Computed values

compound & symmetry & system & method & remark & result \\
\hline
TiTa$_3$Nb$_2$Ru$_6$ & P4mm & - & optB88-vdW & - & DOS within ~0.4 eV of E$_F$ 0.868 states/eV per atom \\
Pb$_3$Cd$_2$S$_5$ & I4/mmm & +1.5% (100) biaxial strain & HSE06 hybrid DFT & - & V/N 25 Å³ per atom \\
CaBi$_2$TiO$_6$ & R3 & under an applied pressure of 4 GPa & HSE06 hybrid DFT & - & length of lattice vector a 5.738 Å; lattice parameter c 14.22 Å; mass per unit volume 7.397 g/cc; mean NN distance 2.056 Å; shortest O nearest-neighbour distance 1.884 Å; largest O–ligand distance in the first coordination shell 2.362 Å \\
Ni$_8$CuRhAl$_{10}$ & I4/mmm & +1.5% (001) biaxial strain & r2SCAN meta-GGA & - & V/N 12 Å³ per atom \\
Cd3HgSe4 & Pm & -2.4% biaxial strain in the (100) plane & Stillinger-Weber (force field) & - & V/N 27 Å³ per atom \\
Zr$_2$VAl$_3$ & R$\bar{3}$m & antiferromagnetic order between adjacent (10$\bar{1}$0) planes & DFT (PBEsol) & - & magnetic moment per atom 0.0 μ_B/atom \\
ZnMn$_2$CrO$_6$ & R3 & - & r2SCAN meta-GGA & doubtful: it includes the strain energy of another functional's geometry & heat of formation -2.0 eV per atom \\
CrCd$_3$ & Pm$\bar{3}$m & - & r2SCAN meta-GGA & not the ground state & bulk modulus B$_0$ 68 GPa \\
ScCr$_2$AlO$_6$ & R3 & uniaxially strained by -0.8% along [0001] & rigid-ion Morse (force field) & - & strain energy per atom 0.550 meV atom⁻¹; σ (uniaxial, tension positive) -2.218 GPa \\
Na$_3$PuO$_4$ & Fmmm & +3.6% biaxial (001) strain at constant perpendicular cell length & SOGGA & - & magnetic moment per atom 0.4 μ_B/atom \\
MgCoCuZn & Pmmm & - & DFT (PBEsol) & - & heat of formation 0.0 eV per atom \\
W$_3$ZrS$_7$Te & P3m1 & - & GFN1-xTB (tight binding) & doubtful: it relaxed to a cell whose proportions differ from the given one's by over 8% & V/N 18 Å³ per atom \\
MgHg$_3$S$_2$Se$_2$ & R3m & using the MgCd$_3$S$_2$Se$_2$ cell parameters & SevenNet-l3i5 (machine-learned potential) & - & stiffness matrix element C44 11.74 GPa; ν$_H$ 0.377; polycrystalline longitudinal elastic wave velocity v$_l$ 3.245 km s⁻¹; transverse elastic wave velocity in the polycrystal 1.443 km s⁻¹; Debye temperature from elastic constants 161.1 K \\
HfPbSi$_2$O$_8$ & P3 & - & DFT (PBEsol) & - & electron band mass 1.23 m0 \\
Ti$_3$Bi$_2$Sb & Cmcm & - & HSE06 hybrid DFT & doubtful: it includes the strain energy of another functional's geometry & heat of formation -0.3 eV per atom \\
ScGe2BiTe5 & P3m1 & - & HSE06 hybrid DFT & - & electron band mass 0.25 m0 \\
Au$_2$ZnSiSe$_4$ & Pmn2$_1$ & uniaxially strained by -3% along [001], zero transverse strain & r2SCAN meta-GGA & doubtful & electron band mass 0.35 m0 \\
MnPdN$_2$ & I$\bar{4}$2d & - & PET-OMat-S (machine-learned potential) & - & V/N 11 Å³ per atom \\
HfNb$_4$N$_5$ & C2/m & - & WC & - & DOS within ~0.2 eV of E$_F$ 0.374 states/eV per atom \\
SnZrO$_3$ & P4mm & uniaxially strained by -1% along [110] & DFT (PBEsol) & - & hole eff. mass (directional harmonic avg.) 0.487 m0 \\
Fe5Sn & C2/m & spins ferromagnetic & r2SCAN meta-GGA & - & computed bandgap energy 0.0 eV \\
Cd6Zn4SeSTe8 & P1 & -1% biaxial strain in the (001) plane & Stillinger-Weber (force field) & - & strain energy per atom 1.549 meV atom⁻¹; mean in-plane normal stress in the tension-positive convention -0.834 GPa \\
Cu3AgAl3 & R3 & - & PET-OMAD-S (machine-learned potential) & - & relative energy vs. the P1 ordering with 50% heteroatomic pairs 9.673 meV atom⁻¹ \\
Ba$_2$Pt$_3$CuSn$_4$ & P$\bar{4}$m2 & uniaxially strained by +1.5% along [001] & r2SCAN+SOC & - & computed bandgap energy 0.0 eV \\